First-principles data

formula, space group, theory, magnetic moment per atom [μB/atom]
Zr₆MnBi₂, P6̄2m, WC, 0.1